{"formula": "AgSn2Te3", "sg": "Immm", "case": "uniaxial [010] strain of +1%", "xc": "HSE03", "computed band gap [eV]": 0.00}
{"formula": "AgAl3As2Te2", "sg": "P-4m2", "case": "+0.8% (100) biaxial strain", "xc": "r²SCAN", "lowest optical phonon at the zone centre (negative if imaginary) [cm⁻¹]": 33.95}
{"formula": "RbLaHgBr6", "sg": "P312", "case": "at p = 1 GPa", "xc": "HSE06", "volume [Å³/atom]": 37.9}
{"formula": "W2Ge", "sg": "P-3m1", "xc": "LDA", "formation energy [eV/atom]": 0.27}
{"formula": "K2HfNbO6", "sg": "Fm-3m", "xc": "SCAN", "volume [Å³/atom]": 13.5}
{"formula": "Zr2CdC", "sg": "P63/mmc", "xc": "r²SCAN", "density of states within about 0.2 eV of the Fermi level [states/eV per atom]": 0.578}
{"formula": "La2BiO2", "sg": "I4/mmm", "case": "applied [001]–[100] shear of +3.38%", "xc": "PBEsol", "remark": "without LO-TO splitting", "highest zone-center phonon frequency [cm-1]": 435}
{"formula": "As4O2S2TeSe", "sg": "Cm", "xc": "r²SCAN+D3(BJ)", "hole mass (harmonic mean over directions) [m_e]": 0.509}